Computed values

We ran PBE on rhombohedral ordered Hf₀.₇₅Zr₀.₂₅N (R3̄m, #166) (+3% (101̄0) biaxial strain) and found that its lattice constant a is 3.190 Å, its lattice constant c is 32.56 Å, its density is 11.57 g/cm³, its mean distance to the nearest neighbour is 2.263 Å, its shortest distance from Hf to its first shell of neighbours is 2.238 Å and its longest distance from Hf to its first shell of neighbours is 2.320 Å.
When cubic WNbCo₄ (F4̄3m, #216) is calculated with PBEsol (remark: doubtful), the net moment is 0.14 μB/atom.
When zinc-blende GeC (F-43m) (-0.75% biaxial strain in the (110) plane) is calculated with GLLB-SC, the hole mass (harmonic mean over directions) is 0.363 m_e.
When graphite (C) (P6₃/mmc, #194) (+1% (0001) biaxial strain) is calculated with optB88-vdW (remark: without LO-TO splitting), the top optical phonon is 1518 cm-1. Experiment gives unstrained C (hexagonal graphite, P63/mmc) a highest zone-centre phonon of 1588 cm⁻¹ (298 K, E1u mode, infrared-active, infrared reflectance).